DFT results

Q: What does rev-vdW-DF2 give for decomposition of adsorbed OC(O)CC(O)O to adsorbed CC(O)O and adsorbed CO₂ on the Pt(111) surface (remark: this method missed its lab check)?
A: The forward activation barrier from the adsorbed reactant is 0.75 eV.

Q: What does optB88-vdW//rev-vdW-DF2 give for the reaction HF* → F* + H* on Si-terminated tetragonal MoSi2(112) precovered with 9.7 F per nm² (1.24 nm² cell) (remark: the same calculation in rev-vdW-DF2 missed its lab check on clean surfaces' barriers; the surface itself rearranges; may include a further rebuilding of the surface)?
A: The forward activation barrier from the adsorbed reactant is 0.69 eV, the reverse activation energy relative to the separately adsorbed products is 1.55 eV, the saddle-point energy with respect to the gaseous reactant is 0.34 eV and the change in transition-state energy from the clean surface, with both energies relative to the gas is 0.24 eV.

Task: estimate the RPBE//rev-vdW-DF2 result for the reaction Hf(MeCp)(NH2)* → Hf(NH2)* + (MeCp)* on Hf/N-terminated HfN(100).
Answer: forward activation barrier from the adsorbed reactant 2.17 eV

Q: What does rev-vdW-DF2 give for the reaction Rh(EtCp)(cod)* → Rh(EtCp)* + cod* on Rh(211) precovered with 7.9 NH per nm² (1.78 nm² cell, cod: 1,5-cyclooctadiene) (remark: this method missed its lab check on clean surfaces' barriers; DFT didn't follow the whole path)?
A: The forward activation barrier from the adsorbed reactant is 1.83 eV and the saddle-point energy with respect to the gaseous reactant is 0.86 eV.